First-principles data

With rMS-RPBEl, we obtain for a (11$\bar{2}$0)-oriented trigonal ScHfN surface in P3m1 (4.8 Å thin film) a density of states within about 0.2 eV of the Fermi level of 1.054 states/eV per atom.

With PBEsol, we obtain for a (110)-oriented tetragonal Ti$_{3}$InAl$_{2}$ surface in P4/mmm (4.0 Å thin film) a work function of 4.06 eV.

Calculations on a film with its surfaces parallel to the (110) planes of VRu (about 13 Å thick, with cobalt in place of the outermost ruthenium) with PBEsol yield a magnetic moment of 0.22 μB per atom.

Calculations on orthorhombic Zr$_{5}$Si$_{2}$As in Fmmm with r2SCAN yield a density of states within about 0.4 eV of the Fermi level of 0.776 states/eV per atom.

Calculations on Mn$_{\mathrm{V}}$ (site 1 of 3) in tetragonal V$_{6}$MoRu in P4/mmm (1-in-24 replacement) with PET-OMat-S (machine-learned potential) yield a substitution energy of -0.24 eV.

With PBE0, we obtain for Cs4AsP5 in Cm (remark: doubtful: it includes the strain energy of another functional's geometry) an energy of mixing from Cs2As3 and Cs2P3 in the Fmmm structure of 10.13 meV/atom.

Calculations on 4Hc-tantalum diselenide with rVV10 yield a density of states within about 0.4 eV of the Fermi level of 0.691 states/eV per atom.

Calculations on the (11-20) surface of Sr2AuN in R3m (3.8 Å film) with PBEsol yield an electron affinity of 2.00 eV.

Calculations on a (100)-oriented tetragonal LaNi$_{2}$SnP surface in P4/nmm (6.4 Å thin film) with PBEsol yield a work function of 3.59 eV.

Calculations on a (10$\bar{1}$0)-oriented trigonal Sr$_{2}$PtIn$_{6}$ surface in P$\bar{3}$m1 (11.4 Å thin film) with PBEsol yield a work function of 3.18 eV.

Calculations on a (001)-oriented cubic NbGe surface in P2$_{1}$3 (15.3 Å thin film) with PBEsol yield a surface energy of 1.92 J/m².

Calculations on monoclinic Y$_{3}$Sc$_{2}$InN$_{6}$ in Cm with r2SCAN yield a theoretical widest gap near the Fermi level of 1.016 eV and a theoretical gap between filled and empty levels of 1.016 eV.

With HSE06, we obtain for a neutral Ga-on-As antisite (site 2 of 3) in Ga6Al2N5As3 in P1 (32-atom cell) a density of states within about 0.4 eV of the Fermi level of 0.095 states/eV per atom.

Calculations on Sr4PbSe5 in I4/m with PBEsol+D3 yield a hole mass (harmonic mean over directions) of 0.386 m_e.

Calculations on Sr$_{\mathrm{Yb}}$ in cubic Yb$_{4}$As$_{3}$ (1-in-16 replacement) with TASK yield a density of states within about 0.4 eV of the Fermi level of 0.590 states/eV per atom.

Calculations on a (10$\bar{1}$1)-oriented rhombohedral CoPt$_{4}$ surface in R$\bar{3}$m (4.7 Å thin film) with PBEsol yield a mean distance to the nearest neighbour of 2.516 Å, a distance between the film's outermost nuclei of 3.339 Å and a shortest distance between two atoms of 2.458 Å.

Calculations on Cd$_{\mathrm{Pd}}$ in tetragonal TiPd$_{2}$ in I4/mmm (1-in-18 replacement) with HSE06 (remark: doubtful: it includes the strain energy of another functional's geometry) yield a substitution energy of 0.48 eV.

With r2SCAN, we obtain for In$_{\mathrm{Ag}}$ in orthorhombic AgSn$_{5}$ in Fmmm (1-in-4 replacement) (remark: doubtful: this method may have relaxed the cell to another structure than the given one) a density of states within about 0.4 eV of the Fermi level of 0.458 states/eV per atom.

Calculations on a (101)-oriented tetragonal BaMg$_{3}$La$_{2}$ surface in P4/mmm (11.4 Å thin film) with PBEsol yield a work function of 2.92 eV.

With r2SCAN, we obtain for V$_{\mathrm{Ba}}^{×}$ in cubic BaSrPdAg in F$\bar{4}$3m (32-site supercell, all Δμ = 0 relative to the elemental phases) a formation energy of 1.85 eV.

Calculations on a neutral As vacancy in ZrNbCAs in P-3m1 (32-atom cell, from the pure elements) with MS0 (remark: doubtful: it includes the strain energy of another functional's geometry) yield a formation energy of 2.92 eV.

With r2SCAN, we obtain for a (101)-oriented tetragonal Ti$_{5}$ZnSb$_{2}$ surface in I4/mcm (6.9 Å thin film) a mean distance to the nearest neighbour of 2.698 Å, a distance between the film's outermost nuclei of 5.656 Å and a shortest distance between two atoms of 2.535 Å.

With SOGGA, we obtain for Bi$_{\mathrm{Fe}}$ (site 1 of 2) in orthorhombic Fe$_{3}$O$_{4}$ (iron(II,III) oxide) in Amm2 (1-in-18 replacement) a density of states within about 0.4 eV of the Fermi level of 0.618 states/eV per atom, a spin polarisation near the Fermi level of -7.44 %, a net spin moment of the cell of 5.078 μB and a largest spin moment on one atom of 3.663 μB.

Calculations on the (110) surface of Zr4AgZn in P4/mmm (9.2 Å film) with BEEF-vdW (remark: doubtful: it includes the strain energy of another functional's geometry) yield a surface energy of 1.71 J/m².

Calculations on the (11-20) surface of KIrS2 in P-3m1 (14.7 Å film) with optB88-vdW yield a theoretical smallest direct gap of 0.517 eV.

Calculations on the (010) surface of Sc2Se3 in P21/m (9.5 Å film) with HSE06 yield a mean distance to the nearest neighbour of 2.560 Å, a distance between the film's outermost nuclei of 8.582 Å and a shortest distance between two atoms of 2.457 Å.

With r²SCAN+SOC, we obtain for a (110)-oriented tetragonal Sc$_{3}$Pd$_{2}$Zn surface in P4/mmm (4.7 Å thin film) (remark: doubtful) a density of states within about 0.2 eV of the Fermi level of 0.812 states/eV per atom.

With PBEsol, we obtain for a (110)-oriented tetragonal Ti$_{4}$TaCo$_{5}$ surface in P4/mmm (8.2 Å thin film) a work function of 4.23 eV.

With r2SCAN, we obtain for the (100) surface of YCuS2 in Pnma (19.9 Å film) a surface energy of 0.62 J/m².

With PBEsol, we obtain for a (110)-oriented tetragonal Sc$_{5}$FeZn$_{4}$ surface in P4/mmm (9.1 Å thin film) a density of states within about 0.2 eV of the Fermi level of 1.070 states/eV per atom, a spin polarisation near the Fermi level of -17.68 % and a largest spin moment on one atom of 1.337 μB.

With rVV10, we obtain for Fe substituting for Mo (site 2 of 3) in WMo3S2Se6 in Pmm2 (1 in 6) a substitution energy of 2.35 eV.

Calculations on the (101) surface of CoAg2Cu2 in I4/mmm (8.1 Å film) with r2SCAN yield a mean distance to the nearest neighbour of 2.534 Å, a distance between the film's outermost nuclei of 7.261 Å and a shortest distance between two atoms of 2.446 Å.